optB88-vdW gives a (001) film of SrZn (roughly 12 Å in thickness, outermost Zn sites occupied by Hg) a density of states within about 0.2 eV of the Fermi energy of 0.917 states/eV per atom.